3C-carborundum, cadmium-for-carbon substitution (CdC), +4 charge state, 1 × 10²⁰ defects per cm³, excluding phonon scattering by free carriers | r2SCAN + T-matrix and Boltzmann transport (remark: this method missed its lab check on dopants that give free carriers; the defect's scattering is probably a little low) | mode-averaged phonon-defect scattering rate at ν = 2 THz: 14 ns⁻¹ | mode-averaged phonon-defect scattering rate at ν = 3 THz: 5.4 ns⁻¹ | mode-averaged phonon-defect scattering rate at ν = 4 THz: 10 ns⁻¹ | mode-averaged phonon-defect scattering rate at ν = 6 THz: 39 ns⁻¹ | mode-averaged phonon-defect scattering rate at ν = 8 THz: 150 ns⁻¹ | mode-averaged phonon-defect scattering rate at ν = 12 THz: 150 ns⁻¹